According to r²SCAN, rhombohedral Zr$_{4}$TiC$_{5}$ in R$\bar{3}$m has an elongation of the equilibrium shape of 1, a flatness of the equilibrium shape of 1, a mean surface energy of the equilibrium shape of 1.63 J/m², a formation energy of a 5 nm particle of -0.769 eV per atom and a sphericity of the equilibrium shape of 0.81.

At the r²SCAN level, rhombohedral LuNpS$_{2}$ in R$\bar{3}$m shows an elongation of the equilibrium shape of 1.04, a flatness of the equilibrium shape of 1, a share of the equilibrium shape on its main form of face of 99 %, a mean surface energy of the equilibrium shape of 0.71 J/m², a formation energy of a 5 nm particle of -1.946 eV per atom and a sphericity of the equilibrium shape of 0.81.

At the r²SCAN+rVV10 level, tetragonal AgCu$_{2}$SbS$_{4}$ in I$\bar{4}$2m shows an elongation of the equilibrium shape of 1, a flatness of the equilibrium shape of 1.04, a share of the equilibrium shape on its main form of face of 23 %, a mean surface energy of the equilibrium shape of 0.50 J/m², a formation energy of a 5 nm particle of -0.176 eV per atom and a sphericity of the equilibrium shape of 0.97.

At the r²SCAN level, tetragonal BaSrTi$_{2}$O$_{6}$ in P4/mmm (remark: with most of the surface rearranged) shows an elongation of the equilibrium shape of 1.09, a flatness of the equilibrium shape of 1, a share of the equilibrium shape on its main form of face of 66 %, a mean surface energy of the equilibrium shape of 1.11 J/m², a formation energy of a 5 nm particle of -3.317 eV per atom and a sphericity of the equilibrium shape of 0.95.

According to r²SCAN, triclinic LiTcO$_{4}$ in P$\bar{1}$ has an elongation of the equilibrium shape of 1.33, a flatness of the equilibrium shape of 1.11, a share of the equilibrium shape on its main form of face of 27 %, a mean surface energy of the equilibrium shape of 0.16 J/m², a formation energy of a 5 nm particle of -1.772 eV per atom and a sphericity of the equilibrium shape of 0.85.

At the r²SCAN level, tetragonal Ti$_{2}$BiO in I4/mmm shows an elongation of the equilibrium shape of 1 and a share of the equilibrium shape on its main form of face of 72 %.

According to r²SCAN, rhombohedral La$_{2}$O$_{3}$ in R$\bar{3}$m has an elongation of the equilibrium shape of 1 and a share of the equilibrium shape on its main form of face of 64 %.

According to r²SCAN+rVV10, tetragonal Ca$_{5}$Ag$_{3}$ in I4/mcm has an elongation of the equilibrium shape of 1, a flatness of the equilibrium shape of 1.13, a share of the equilibrium shape on its main form of face of 26 %, a mean surface energy of the equilibrium shape of 0.73 J/m², a formation energy of a 5 nm particle of -0.071 eV per atom and a sphericity of the equilibrium shape of 0.97.

At the r²SCAN level, rhombohedral Ba$_{3}$Y$_{4}$O$_{9}$ in R32 shows an elongation of the equilibrium shape of 1.05, a flatness of the equilibrium shape of 1, a share of the equilibrium shape on its main form of face of 49 %, a mean surface energy of the equilibrium shape of 0.95 J/m², a formation energy of a 5 nm particle of -3.326 eV per atom and a sphericity of the equilibrium shape of 0.92.

At the r²SCAN level, cubic Y$_{3}$AlN in Pm$\bar{3}$m shows an elongation of the equilibrium shape of 1, a flatness of the equilibrium shape of 1, a share of the equilibrium shape on its main form of face of 58 %, a mean surface energy of the equilibrium shape of 1.32 J/m², a formation energy of a 5 nm particle of -0.829 eV per atom and a sphericity of the equilibrium shape of 0.93.

At the r²SCAN level, tetragonal Sc$_{12}$AlSe$_{16}$ in P$\bar{4}$m2 shows an elongation of the equilibrium shape of 1.3, a flatness of the equilibrium shape of 1, a share of the equilibrium shape on its main form of face of 72 %, a mean surface energy of the equilibrium shape of 0.46 J/m², a formation energy of a 5 nm particle of -1.745 eV per atom and a share of the equilibrium shape on {100} of 0.0 %.

At the r²SCAN level, rhombohedral VW$_{8}$In in R3m shows an elongation of the equilibrium shape of 1, a flatness of the equilibrium shape of 1.16, a mean surface energy of the equilibrium shape of 2.93 J/m² and a formation energy of a 5 nm particle of 0.489 eV per atom.

At the r²SCAN+rVV10 level, BaAl2Ge2 in Pnma shows an elongation of the equilibrium shape of 1.03, a flatness of the equilibrium shape of 1.07, a share of the equilibrium shape on its main form of face of 23 %, a mean surface energy of the equilibrium shape of 0.95 J/m², a formation energy of a 5 nm particle of -0.327 eV per atom and a sphericity of the equilibrium shape of 0.95.

According to r²SCAN+U, tetragonal WMo$_{2}$O$_{6}$ in P4$_{2}$/mnm has an elongation of the equilibrium shape of 1.17, a flatness of the equilibrium shape of 1, a mean surface energy of the equilibrium shape of 1.57 J/m², a formation energy of a 5 nm particle of -1.958 eV per atom and a sphericity of the equilibrium shape of 0.96.

At the r²SCAN+rVV10 level, orthorhombic Sr$_{2}$MgIn$_{3}$ in Fmmm shows an elongation of the equilibrium shape of 1, a flatness of the equilibrium shape of 1.26, a mean surface energy of the equilibrium shape of 0.76 J/m², a formation energy of a 5 nm particle of -0.309 eV per atom and a sphericity of the equilibrium shape of 0.95.

According to r²SCAN+U, monoclinic Na$_{4}$Mn$_{11}$O$_{24}$ in C2/m has an elongation of the equilibrium shape of 1.02, a flatness of the equilibrium shape of 3.1, a share of the equilibrium shape on its main form of face of 57 %, a mean surface energy of the equilibrium shape of 0.67 J/m² and a formation energy of a 5 nm particle of -1.798 eV per atom.

At the r²SCAN+D4 level, trigonal BiSb$_{4}$Te$_{2}$ in P$\bar{3}$m1 shows an elongation of the equilibrium shape of 1, a flatness of the equilibrium shape of 3.51, a share of the equilibrium shape on its main form of face of 65 %, a mean surface energy of the equilibrium shape of 0.25 J/m², a formation energy of a 5 nm particle of -0.018 eV per atom and a sphericity of the equilibrium shape of 0.68.

According to r²SCAN+rVV10, cubic Li$_{4}$Sn in P2$_{1}$3 has an elongation of the equilibrium shape of 1, a flatness of the equilibrium shape of 1, a share of the equilibrium shape on its main form of face of 38 %, a mean surface energy of the equilibrium shape of 0.65 J/m², a formation energy of a 5 nm particle of -0.280 eV per atom and a sphericity of the equilibrium shape of 0.95.

At the r²SCAN level, orthorhombic Ta$_{2}$W$_{2}$As in Imm2 (remark: with most of the surface rearranged) shows an elongation of the equilibrium shape of 1, a flatness of the equilibrium shape of 1.67, a share of the equilibrium shape on its main form of face of 43 %, a mean surface energy of the equilibrium shape of 1.95 J/m², a formation energy of a 5 nm particle of 0.114 eV per atom and a sphericity of the equilibrium shape of 0.86.

According to r²SCAN, Lu4Te5 in P63/mmc has an elongation of the equilibrium shape of 1, a share of the equilibrium shape on its main form of face of 89 % and a share of the equilibrium shape on {001} of 89 %.

According to r²SCAN, SrRh3O6 in C2/m has an elongation of the equilibrium shape of 1, a flatness of the equilibrium shape of 1.43, a share of the equilibrium shape on its main form of face of 39 %, a mean surface energy of the equilibrium shape of 1.13 J/m², a formation energy of a 5 nm particle of -1.282 eV per atom and a sphericity of the equilibrium shape of 0.88.

According to r²SCAN, trigonal In$_{3}$Zr$_{9}$N$_{10}$ in P$\bar{3}$m1 has an elongation of the equilibrium shape of 1, a flatness of the equilibrium shape of 6.19, a share of the equilibrium shape on its main form of face of 77 %, a mean surface energy of the equilibrium shape of 0.55 J/m², a formation energy of a 5 nm particle of -1.500 eV per atom and a sphericity of the equilibrium shape of 0.55.

At the r²SCAN+rVV10 level, orthorhombic Cs$_{4}$In$_{3}$AlSi$_{2}$P$_{8}$ in P222 shows an elongation of the equilibrium shape of 1.11, a flatness of the equilibrium shape of 1.52, a share of the equilibrium shape on its main form of face of 47 %, a mean surface energy of the equilibrium shape of 0.46 J/m², a formation energy of a 5 nm particle of -0.400 eV per atom and a sphericity of the equilibrium shape of 0.90.

At the r²SCAN+rVV10 level, tetragonal InTe in I4/mcm shows an elongation of the equilibrium shape of 1.73, a flatness of the equilibrium shape of 1, a share of the equilibrium shape on its main form of face of 31 %, a mean surface energy of the equilibrium shape of 0.35 J/m², a formation energy of a 5 nm particle of -0.280 eV per atom and a sphericity of the equilibrium shape of 0.93.

At the r²SCAN+rVV10 level, tetragonal La$_{29}$As$_{24}$Te$_{4}$Se$_{3}$ in I4/mmm shows an elongation of the equilibrium shape of 1, a flatness of the equilibrium shape of 1.09, a mean surface energy of the equilibrium shape of 0.69 J/m², a formation energy of a 5 nm particle of -1.654 eV per atom and a sphericity of the equilibrium shape of 0.81.

According to r²SCAN+rVV10, orthorhombic Ba$_{6}$Bi$_{3}$O in Cmc2$_{1}$ has an elongation of the equilibrium shape of 1, a flatness of the equilibrium shape of 1.07, a share of the equilibrium shape on its main form of face of 31 %, a mean surface energy of the equilibrium shape of 0.44 J/m², a formation energy of a 5 nm particle of -1.241 eV per atom and a sphericity of the equilibrium shape of 0.94.

At the r²SCAN+D4 level, trigonal CuTe in P3m1 (remark: with most of the surface rearranged) shows an elongation of the equilibrium shape of 1.